DFT results

At the rev-vdW-DF2//r2SCAN+rVV10 level, the reaction 1/2 F2(g) → F(surface) on F-covered 4H-SiC(11-20) (bare starting surface, 22.4 F nm⁻²) (surface unit cell of 1.07 nm²) (remark: r2SCAN+rVV10 missed its lab check on metals; a rebuilt layer, which a real surface needn't reach) shows a mean reaction energy (from zero up to this coverage) of -3.98 eV and a mean reaction energy (from 18.7 per nm² up to this coverage) of -3.86 eV. At the HSE06//r2SCAN+rVV10 level, the reaction H2S(g) → S(surface) + H2(g) on S adsorbed on clean Si(100)-p(2×2) with tilted dimers, 0.8 atoms/nm² (surface unit cell of 1.18 nm²) (remark: r2SCAN+rVV10 missed its lab check on metals) shows a mean reaction energy (from zero up to this coverage) of -1.50 eV. At the rev-vdW-DF2//r2SCAN+rVV10 level, the reaction 1/2 Cl2(g) → Cl(surface) on Cl-saturated Ge(111) (one Cl bonded to each top Ge atom) after 4.8 Cl per nm² has been adsorbed (surface unit cell of 1.25 nm²) (remark: r2SCAN+rVV10 missed its lab check on metals; a rebuilt layer, which a real surface needn't reach) shows a mean reaction energy (from zero up to this coverage) of -0.97 eV and a mean reaction energy (from 3.2 per nm² up to this coverage) of -1.25 eV.